When the transition state of the gas-phase abstraction Rh(EtCp)(CO)2 + O → Rh(cyclo[C(CH2CH2)CHCHCHCH])(CO)2 + OH (on the triplet potential energy surface) is calculated with ωB97X-D3(BJ), the breaking C–H bond length is 1.33 Å, the MBO(C–H) for the breaking bond is 0.52, the bond-forming O···H distance is 1.16 Å and the Mayer bond order between the bond-forming O and H atoms is 0.54. We ran PBEsol on HSE06 geometries on Si on Zr's site next to Ti on Zr's site in monoclinic ZrO2 (space group P21/c) (charge +1, spin 1/2, about C1 symmetry, nucleus: Zr with 7 O at 2.02 to 2.46 Å, 2.12 Å from the atom with the most spin) (remark: a lower, rearranged state exists; the isotropic part lacks core polarization) and found that its ⁹¹Zr anisotropic hyperfine coupling constant b (A∥ = a + 2b) is 0.42 MHz. We ran rev-vdW-DF2 on Pb_Ga point defect in suspended monolayer GaSe (remark: such values missed their lab check) and found that its ε(+/0) − Ev is 0.92 eV, its donor ionization energy (+/0) is 0.94 eV, its vacuum-aligned ε(+1/0) is -5.10 eV, its acceptor ionization energy (0/-) is 1.55 eV, its Ec − ε(0/-) is 0.31 eV and its vacuum-aligned ε(0/-1) is -4.46 eV. When an In atom (bonded to 6 O; 3.98 Å from the defect) at an O vacancy holding one H (charge -1; as H on metal; the missing O was bonded to 1 In and 2 Ga; nearest metals Ga at 1.7 Å, Ga at 1.9 Å, In at 2.2 Å, In at 3.2 Å and Ga at 3.5 Å) in amorphous indium-gallium oxide (1:2 In:Ga) is calculated with LAK on r2SCAN geometries (remark: such values missed their lab check, which had only other elements; a learned potential made the glass; the structure isn't a minimum in HSE06; metals trap two of the electrons, and in HSE06 such forms are almost never as stable as charge +1), the nuclear quadrupole interaction constant C_Q(¹¹⁵In) is -153 MHz. When Co_Ga in corundum-type Ga2O3 is calculated with r2SCAN with HSE06 band edges (remark: this method missed its lab check on levels), the zero-phonon line (ZPL) for electron capture at q = +1 is 3.11 eV, the lattice reorganization energy λ (e⁻ capture, initial q = +1) is 0.68 eV, the average phonon energy for electron capture in charge state +1 is 70 meV, the Huang–Rhys factor S (lower bound, electron capture, q = +1) is 9.8, the classical activation energy for non-radiative electron capture by a centre of charge +1 is 2.16 eV and the photoluminescence linewidth at room temperature for recombination of a conduction-band electron with the defect in charge state +1 is 0.55 eV. When magnesium substituted for silicon at the (114)[1-10] symmetrical tilt grain boundary in C11b-structured WSi2 (solute swapped for a Si atom 3.1 Å from the plane of the boundary, one per 0.82 nm² of boundary area) is calculated with r2SCAN meta-GGA (remark: not checked against measurements), the energy of the segregated solute minus that of the solute on a substitutional site in bulk WSi2 is 0.06 eV. When a metal with a share of the trapped electrons at an O vacancy (charge 0) in amorphous In-Ga-Zn oxide (In:Ga:Zn = 5:1:3) is calculated with r2SCAN meta-GGA (remark: such values missed their lab check; a learned potential made the glass; some sites may ionize in a larger cell; some sites aren't minima in HSE06), the absolute ⁶⁷Zn C_Q (mean of 8 sites where that metal is Zn) is 18.8 MHz, the smallest magnitude of C_Q = e²qQ/h for ⁶⁷Zn among 8 sites where the species is Zn is 10.3 MHz, the upper end of the range of ⁶⁷Zn C_Q magnitudes across 8 sites occupied by zinc is 30.5 MHz and the site-to-site variation in the absolute ⁶⁷Zn quadrupole coupling constant C_Q (1σ, 8 zinc sites) is 9.0 MHz. We ran DFT (PBEsol) on the band of the antisymmetric deformation of CH3 bonded to Ga (4 modes per cell) at the reacting site before the step O-GaMe2* + H2O → O-GaMe(OH)* + CH4 (earlier: GaMe3 binds at O-H and loses Me as CH4) on a-InGaZnO4 surface at a coverage of 6.9 OH/nm² (1.2 nm² per periodic cell) (remark: not checked against measurements; one small patch, and a learned potential made the glass; noisy force constants) and found that its infrared intensity I⊥ (per cell, field perpendicular to the surface plane) is 3.3 km/mol. When SiH2I2(ads) → SiH2I(ads) + I(ads) on Si-terminated tetragonal MoSi2(112), (CH3)3CN-precovered at 2.4 nm⁻² (slab cell with a surface area of 1.65 nm²) is calculated with RPBE//rev-vdW-DF2 (remark: the clean surface's cell may differ in width), the TS energy shift, covered minus clean surface, gas-referenced is 1.37 eV. We ran r2SCAN meta-GGA on an O atom (neighbours Ga at 1.89 Å (which has 4 O), Ga at 1.91 Å (5 O), Ga at 1.98 Å (5 O), Zn at 2.12 Å (4 O); 3.74 Å from the defect) at an O vacancy (charge +2; the missing O was bonded to 2 Ga and 1 Zn; nearest metals Zn at 2.2 Å, Ga at 2.9 Å, Ga at 3.4 Å, Ga at 3.4 Å and Zn at 3.4 Å) in amorphous gallium-zinc oxide (2:1 Ga:Zn) (remark: not checked against measurements; a learned potential made the glass; includes a lasting rearrangement of the glass; without the cell's charged background, about 0.2 eV higher per unit of positive charge; with the core hole its sign may differ) and found that its initial-state oxygen 1s core-electron binding energy minus its mean value in the film without defects is 0.04 eV and its initial-state O 1s core-level shift (CLS) from the same atom's binding energy in the pristine structure is -1.16 eV. We ran HSE06 hybrid DFT on the outer-site C_N defect in freestanding single-layer WSi2N4 (remark: a shallow level, mostly set by the cell's size; depends on the cell's size; such values missed their lab check) and found that its acceptor ionization energy (0/-) is 0.45 eV, its Ec − ε(0/-) is 2.19 eV and its vacuum-aligned ε(0/-1) is -5.03 eV. When F_O in ordered Hf0.5Zr0.5O2 (space group Pc) (on the O sublattice with 1 Hf and 2 Zr neighbours, average bond length 2.11 Å, total magnetization 0 μB for q = +1 and 1 μB for q = 0, in a metastable structure at q = +1) is calculated with HISS + one-dimensional multiphonon theory with HSE06 coupling (remark: from an extrapolated curve; near or past the s-wave limit, so it only shows fast capture; such values missed their lab check badly, and real capture can be far faster), the σn (direct multiphonon, 300 K, q = +1) is 1.1e-13 cm².